DFT results

Within r2SCAN meta-GGA, V2CSb (P63/mmc) is found to have a V-3d N(EF) per eV per V atom of 0.69, a C-2p N(EF) per eV per C atom of 0.051, a Sb-5s N(EF) per eV per Sb atom of 0.018 and a Sb-5p N(EF) per eV per Sb atom of 0.22.
Sc6Ge2SiSe3 (C2/m) was studied in r2SCAN meta-GGA, where its Sc-3d N(EF) per eV per Sc atom equals 0.20, its Ge-4s N(EF) per eV per Ge atom equals 0.001, its Ge-4p N(EF) per eV per Ge atom equals 0.15, its Si-3p N(EF) per eV per Si atom equals 0.15 and its Se-4p N(EF) per eV per Se atom equals 0.044.
Within r2SCAN meta-GGA, orthorhombic TaNb5W6 (Immm) is found to have a Ta-5d N(EF) per eV per Ta atom of 0.47, a Nb-4d N(EF) per eV per Nb atom of 0.45 and a W-5d N(EF) per eV per W atom of 0.59.
orthorhombic Ba3Au2Zn (Pnma) was studied in r2SCAN meta-GGA, where its DOS(EF) equals 0.67 per eV per atom.